Computed values

rVV10 run on rhombohedral Bi2Te3 (R-3m), +0.8% uniaxial strain along [0001] finished: strain energy = 0.207 meV per atom, applied uniaxial stress (σ > 0 for tension) = 0.229 GPa
PBEsol run on dolomite-type CdMgC2O6 (No. 148), [11-20] axis strained by -4.5%, remaining dimensions unchanged finished: strain energy = 16.93 meV per atom, applied uniaxial stress (σ > 0 for tension) = -11.74 GPa
MACE-MPA-0+D3(BJ) (machine-learned potential) run on ruthenium tetroxide (No. 15), +1.5% axial strain in the [100] direction finished: strain energy = 0.375 meV per atom, applied uniaxial stress (σ > 0 for tension) = 0.494 GPa
PBE0-1/3 run on stannite Cu2ZnGeSe4 (I-42m), +1.5% biaxial strain in the (110) plane finished: strain energy = 3.785 meV per atom, average in-plane stress (σxx + σyy)/2 (tensile > 0) = 1.814 GPa
HSE06 run on MgSr3Ba4Ge4 (No. 6), +2.25% biaxial strain parallel to (001), zero out-of-plane strain (remark: doubtful: two programs disagree under PBEsol) finished: strain energy = 7.209 meV per atom
r2SCAN run on y-yttrium disilicate, +2% biaxial strain parallel to (001), zero out-of-plane strain finished: strain energy = 8.285 meV per atom, average in-plane stress (σxx + σyy)/2 (tensile > 0) = 5.298 GPa
PBEsol run on Sn2PbMgSe4 (No. 10), sheared by +3.6% between the [100] and [010] axes finished: strain energy = 2.902 meV per atom, shear stress σs = 1.016 GPa
PBEsol run on Pb6CdS7 (I4/mmm), +0.5% biaxial strain in the (001) plane finished: strain energy = 0.494 meV per atom, average in-plane stress (σxx + σyy)/2 (tensile > 0) = 0.724 GPa
r2SCAN run on HgAg2GeSOTe2 (No. 1), -0.5% (001) biaxial strain (remark: doubtful: it relaxed to a cell whose proportions differ from the given one's by over 8%) finished: strain energy = 0.180 meV per atom, average in-plane stress (σxx + σyy)/2 (tensile > 0) = -0.184 GPa
MACE-MPA-0 (machine-learned potential) run on AlW3Nb3Ti (No. 146), [11-20] axis strained by +1.5%, remaining dimensions unchanged finished: strain energy = 3.079 meV per atom, applied uniaxial stress (σ > 0 for tension) = 3.853 GPa
r2SCAN run on Sn4SiCGe4 (P1), -1% biaxial strain in the (001) plane finished: strain energy = 2.306 meV per atom, average in-plane stress (σxx + σyy)/2 (tensile > 0) = -1.473 GPa
PBEsol run on Ta2O5 (Cmmm), +1.8% shear strain between [001] and [100] finished: strain energy = 0.861 meV per atom, shear stress σs = 1.135 GPa
PET-OMat-S (machine-learned potential) run on Ga4N2PAs (No. 8), sheared by +1.12% between the [010] and [100] axes finished: strain energy = 0.348 meV per atom, shear stress σs = 0.551 GPa
PET-OMat-S (machine-learned potential) run on antiperovskite Co3FeN, +2.4% axial strain in the [110] direction finished: strain energy = 3.253 meV per atom, applied uniaxial stress (σ > 0 for tension) = 4.240 GPa
MACE-MPA-0 (machine-learned potential) run on V2ZnMg3O8 (No. 166), +2.4% axial strain in the [0001] direction finished: strain energy = 3.848 meV per atom, applied uniaxial stress (σ > 0 for tension) = 4.773 GPa
PET-OMAD-S (machine-learned potential) run on pyrochlore Pt2Lu2O7, -2.4% (111) biaxial strain finished: strain energy = 15.90 meV per atom, average in-plane stress (σxx + σyy)/2 (tensile > 0) = -9.751 GPa
r2SCAN run on Cu4AlGa2BS8 (C2), -1.5% biaxial strain in the (001) plane (remark: doubtful: two programs disagree under PBEsol) finished: strain energy = 4.568 meV per atom
r2SCAN run on vacancy-ordered double perovskite Rb2SeBr6 (Fm-3m), +1.2% uniaxial strain along [111] finished: strain energy = 0.292 meV per atom, applied uniaxial stress (σ > 0 for tension) = 0.267 GPa
GFN1-xTB (tight binding) run on Al3InP4 (No. 38), +2% (100) biaxial strain finished: strain energy = 7.191 meV per atom, average in-plane stress (σxx + σyy)/2 (tensile > 0) = 2.506 GPa
PET-OMat-S (machine-learned potential) run on ZnAg2La4Mg (No. 166), +1% axial strain in the [0001] direction finished: strain energy = 0.556 meV per atom, applied uniaxial stress (σ > 0 for tension) = 0.611 GPa
rev-vdW-DF2 run on Bi2Se2Te (R3m), +3% biaxial strain in the (0001) plane finished: strain energy = 11.40 meV per atom, average in-plane stress (σxx + σyy)/2 (tensile > 0) = 2.001 GPa
PBEsol run on SnPb3S2Se2 (No. 25), [100] axis strained by +1.5%, remaining dimensions unchanged finished: strain energy = 1.706 meV per atom, applied uniaxial stress (σ > 0 for tension) = 1.389 GPa
r2SCAN run on orthopyroxene magnesium metagermanate, -2.25% (001) biaxial strain finished: strain energy = 8.343 meV per atom, average in-plane stress (σxx + σyy)/2 (tensile > 0) = -5.353 GPa
SevenNet-0 (machine-learned potential) run on Ag5ZrMg4 (No. 123), +1% (110) biaxial strain finished: strain energy = 0.910 meV per atom, average in-plane stress (σxx + σyy)/2 (tensile > 0) = 0.751 GPa
LDA run on Sn4TeS7 (No. 156), -1.5% (0001) biaxial strain finished: strain energy = 4.628 meV per atom, average in-plane stress (σxx + σyy)/2 (tensile > 0) = -2.216 GPa
PET-OMat-S (machine-learned potential) run on CsMnC3N3 (Fm-3m), -2.25% uniaxial strain along [111] finished: strain energy = 0.734 meV per atom, applied uniaxial stress (σ > 0 for tension) = -0.703 GPa
PET-MAD-S 1.6+D3(BJ) (machine-learned potential) run on MoWSSe2Te (No. 156), -1% (0001) biaxial strain finished: strain energy = 2.695 meV per atom, average in-plane stress (σxx + σyy)/2 (tensile > 0) = -2.095 GPa
r2SCAN run on SrMgSn2Se4 (Cmmm), +3% biaxial strain in the (100) plane finished: strain energy = 13.68 meV per atom, average in-plane stress (σxx + σyy)/2 (tensile > 0) = 2.741 GPa
rev-vdW-DF2 run on Ac2SiI2 (No. 164), -1% (0001) biaxial strain finished: strain energy = 1.539 meV per atom, average in-plane stress (σxx + σyy)/2 (tensile > 0) = -0.605 GPa
PET-OMAD-S (machine-learned potential) run on Cu3AsS4 (I-42m), -2.4% biaxial strain in the (100) plane finished: strain energy = 5.332 meV per atom, average in-plane stress (σxx + σyy)/2 (tensile > 0) = -2.006 GPa
SevenNet-0 (machine-learned potential) run on Ru2V3 (No. 123), +1% (110) biaxial strain finished: strain energy = 2.387 meV per atom, average in-plane stress (σxx + σyy)/2 (tensile > 0) = 2.798 GPa
MACE-MPA-0+D3(BJ) (machine-learned potential) run on ZnAc2O4 (I4/mmm), +0.5% biaxial strain in the (001) plane finished: strain energy = 0.572 meV per atom, average in-plane stress (σxx + σyy)/2 (tensile > 0) = 1.215 GPa